Task: estimate the r²SCAN result for cubic RhIn<sub>2</sub> in Fm-3m.
Answer: E<sub>f</sub> -0.40 eV per atom

Q: What does HISS give for a neutral Se vacancy (site 2 of 2) in Mo4SSe2Te5 in P3m1 (36-atom cell) (remark: doubtful)?
A: The total magnetic moment per cell is 0.500 Bohr magnetons and the highest spin magnetic moment among all atomic sites is 0.218 Bohr magnetons.